PBE gives NiPt<sub>3</sub>Si<sub>4</sub> (Pm) (+3% biaxial strain parallel to (100)) a V/N of 15.1 Å³/atom.

PW91 predicts that BiAlO3 (R3m) (+0.75% uniaxial strain along [11-20]) has a hole effective mass (harmonic mean over directions) of 1.401 m0, an energy relative to the unstrained structure of 0.253 meV per atom and an axial stress under uniaxial loading (tensile positive) of 1.167 GPa.

PBEsol gives ordered Sn<sub>0.5</sub>Si<sub>0.5</sub>C (P3m1) a length of lattice vector a of 3.314 Å, a cell length c of 5.486 Å, a theoretical density of 5.437 g cm⁻³, an average nearest-neighbor distance ⟨d<sub>NN</sub>⟩ of 1.954 Å, a minimum first-shell coordination distance d<sub>min</sub> of Sn of 2.095 Å and a distance from Sn to its farthest first-shell neighbor of 2.197 Å.

WC predicts that FeSn2 (I4/mcm) (spins alternating (001) planes) has a net magnetization of 0.00 μ_B/atom.

RPBE gives BaSrZrNbO6 (F-43m) (-0.8% biaxial strain in the (110) plane) a calculated band gap of 0.00 eV.

PBEsol predicts that Se<sub>2</sub>Si (C2) has a m<sub>e</sub>* of 0.48 m0.

PBEsol gives As<sub>2</sub>In<sub>4</sub>PSb (Pmm2) (remark: without LO-TO splitting) a highest phonon wavenumber at q = 0 (without LO–TO splitting) of 286 cm⁻¹.

PBEsol predicts that SnWO5 (I4mm) (remark: doubtful: it includes the strain energy of another functional's geometry) has a heat of formation of -1.65 eV/atom.

PBEsol predicts that Cu<sub>2</sub>GaInO<sub>4</sub> (P-3m1) (remark: doubtful: the gap is so narrow that the bands may be inverted) has a m<sub>e</sub>* of 0.45 m0.

LDA predicts that GeO<sub>8</sub>Si<sub>2</sub>Sn (C2) has a calculated E<sub>g</sub> (direct) of 3.273 eV.

PW91 gives a sheet of VS2 (+2.4% biaxial strain in its plane) a spin polarisation of the electronic states near the Fermi level of 0.51 % and an average in-plane stress σ<sub>2D</sub> (+ tensile, − compressive) of 2.045 N/m.

PBE predicts that F<sub>6</sub>LiPt (R-3) ((0001) biaxial strain, ε<sub>∥</sub> = +1.5%, ε<sub>⊥</sub> = 0) has a mean density of states in a window of roughly ±0.2 eV centred on E<sub>F</sub> of 0.996 states/eV per atom, an energy relative to the unstrained structure of 1.047 meV per atom and an average in-plane stress (tensile positive) of 0.596 GPa.